Computed values

ωB97M-V//ωB97X-D3(BJ) (ωB97X-V for some structures) gives the gas-phase reaction MoOCl4 + Si(OH)2(OSiH3)2 → Mo(OSi(OH)(OSiH3)2)(OH)Cl4 (second reactant: a molecular model of a geminal silanol; surface modeled: silica) a Eckart tunneling factor at the highest transition state (100 °C) of 2.7, a Eckart tunneling factor at the highest transition state (200 °C) of 1.8, a Eckart tunneling factor at the highest transition state (300 °C) of 1.5 and a Eckart tunneling factor at the highest transition state (400 °C) of 1.3. ωB97M-V//ωB97X-D3(BJ) predicts that the gas-phase protolysis NiCp2 + N2H4 → Ni(NH2NH)Cp + CpH has a Eckart tunneling factor at the highest transition state (100 °C, triplet path) of 1.1, a Eckart tunneling factor at the highest transition state (200 °C, triplet path) of 1.1, a Eckart tunneling factor at the highest transition state (300 °C, triplet path) of 1 and a Eckart tunneling factor at the highest transition state (400 °C, triplet path) of 1. ωB97M-V//ωB97X-D3(BJ) predicts that the gas-phase abstraction Ir(EtCp)(chd) + OH → Ir(cyclo[CH2CHCHCHCHCH])(EtCp) + H2O (chd: 1,3-cyclohexadiene) has a Eckart tunneling factor at the highest transition state (100 °C) of 1, a Eckart tunneling factor at the highest transition state (200 °C) of 1, a Eckart tunneling factor at the highest transition state (300 °C) of 1 and a Eckart tunneling factor at the highest transition state (400 °C) of 1. ωB97M-V//ωB97X-D3(BJ) predicts that the gas-phase protolysis RhCp(CO)2 + N2H4 → Rh(NH2NH)(CO)2 + CpH has a Eckart tunneling factor at the highest transition state (100 °C) of 1, a Eckart tunneling factor at the highest transition state (200 °C) of 1, a Eckart tunneling factor at the highest transition state (300 °C) of 1 and a Eckart tunneling factor at the highest transition state (400 °C) of 1. ωB97M-V//ωB97X-D3(BJ) gives the vapor-phase conversion of Ni(CO)₃ into NiH(CH₃O)(CO)₃ via CH₃OH oxidative addition a Eckart tunneling factor at the highest transition state (100 °C) of 1.2, a Eckart tunneling factor at the highest transition state (200 °C) of 1.1, a Eckart tunneling factor at the highest transition state (300 °C) of 1.1 and a Eckart tunneling factor at the highest transition state (400 °C) of 1.1. ωB97M-V//ωB97X-D3(BJ) predicts that the gas-phase addition MoO2F2 + CH3OH → MoO(CH3O)(OH)F2 has a Eckart tunneling factor at the highest transition state (100 °C) of 4.8, a Eckart tunneling factor at the highest transition state (200 °C) of 2.5, a Eckart tunneling factor at the highest transition state (300 °C) of 1.8 and a Eckart tunneling factor at the highest transition state (400 °C) of 1.6. ωB97M-V//ωB97X-D3(BJ) gives the vapor-phase exchange reaction of ZrCl₄ with SiH₃N(CH₃)₂ yielding Zr(N(CH₃)₂)Cl₃ and SiH₃Cl a Eckart tunneling factor at the highest transition state (100 °C) of 1, a Eckart tunneling factor at the highest transition state (200 °C) of 1, a Eckart tunneling factor at the highest transition state (300 °C) of 1 and a Eckart tunneling factor at the highest transition state (400 °C) of 1. ωB97M-V//ωB97X-D3(BJ) predicts that the gas-phase reaction Hf(MeCp)2(CH3)2 + cyclo[NHSiH2NHSiH2] → Hf(cyclo[NSiH2NHSiH2])(MeCp)2(CH3) + CH4 (second reactant: a molecular model of a silazane ring of two Si; surface modeled: silicon nitride) has a Eckart tunneling factor at the highest transition state (100 °C) of 2.5, a Eckart tunneling factor at the highest transition state (200 °C) of 1.7, a Eckart tunneling factor at the highest transition state (300 °C) of 1.4 and a Eckart tunneling factor at the highest transition state (400 °C) of 1.3.